r²SCAN+rVV10 predicts that Au_5 on Si(111):CH3, one CH3 per outermost Si atom (best structure from the search, no reaction with the substrate) (remark: this method missed its lab check; a larger cell may hold a lower, longer shape) has an energy per atom above the bulk-metal reference of 1.74 eV, an average binding energy per atom of the supported cluster, free-atom reference (positive = bound) of 2.08 eV and an E_3 + E_2 − EN (adsorbed clusters, N the total number of atoms) of 2.11 eV.

r²SCAN+rVV10 predicts that a 3-atom Pd cluster on W(110) (lowest form found, unreacted with the surface) (remark: this method missed its lab check; this method wrongly makes the bulk metal magnetic) has an energy per atom above the bulk-metal reference of -0.68 eV.

PBEsol predicts that a 3-atom tantalum nucleus on the clean monoclinic HfO2(-111) surface (best structure from the search, no reaction with the substrate) (remark: the same calculation in r2SCAN+rVV10 missed its lab check) has an energy per atom above the bulk-metal reference of 2.74 eV and an average binding energy per atom of the supported cluster, free-atom reference (positive = bound) of 6.20 eV.

rev-vdW-DF2 gives a 5-atom Ru cluster on α-cristobalite SiO2(101) with 4.9 NH2 per nm² (lowest form found, unreacted with the surface) (remark: the same calculation in r2SCAN+rVV10 missed its lab check; may include a change of the surface itself; the surface is metastable, as it has a lower form) an energy per atom above the bulk-metal reference of 3.08 eV and an average binding energy per atom of the supported cluster, free-atom reference (positive = bound) of 4.08 eV.